First-principles data

crystal, symmetry, case, method, result, experiment
half-Heusler BiLaPd, -, -, r²SCAN, volume 28 Å³/atom, -
Ag2AlGaTe4, "I-4, no. 82", -, HSE06, formation energy -0.5 eV/atom, -
Hf2InNb, "P4/mmm, no. 123", -, r²SCAN+rVV10, formation energy -0.2 eV/atom, -
Nb2Pd9Zr, "I4/mmm, no. 139", (107) slab, r²SCAN, surface energy 2.1 J/m2, -
AlCo4Fe3, "Im-3m, no. 229", (100) slab, r²SCAN, surface energy 2.9 J/m2, -
GeSeS, P21/c, -, "r²SCANh, of the electrons alone, at long wavelengths", birefringence 0.239; refractive index 2.213, -
Zn2Al2S5, P21, -, "a model fitted to full electron-phonon transport (PBEsol, on bands fitted to HSE06's)", peak power factor with electrons 4.1 μW/(cm K²), -
hematite (Fe2O3), -, -, "r²SCAN+U, with HSE06's ε∞", static dielectric constant 21, "static permittivity 25 (hematite, mineral)"